{"compound": "corundum-type In₂O₃(0001)", "space_group": "R-3c", "system": "slab thickness = 9.7 Å", "method": "r²SCAN", "remark": "doubtful: it includes the strain energy of another functional's geometry", "surface energy σ [J/m^2]": 1.35}
{"compound": "ordered ZnS₀.₅Se₀.₅", "space_group": "P3m1", "system": "V_{Zn}× (site 2 of 6), 36-atom supercell, elemental reference states", "method": "PET-OMat-S (machine-learned potential)", "defect formation enthalpy ΔHf [eV]": 3.60}
{"compound": "YPtSb(110)", "space_group": "F-43m", "system": "slab thickness = 9.2 Å", "method": "r²SCAN", "surface energy σ [J/m^2]": 1.24}
{"compound": "ZrPtSi(001)", "space_group": "Pnma", "system": "slab thickness = 3.8 Å", "method": "PW91", "remark": "doubtful: it includes the strain energy of another functional's geometry", "surface energy σ [J/m^2]": 2.17}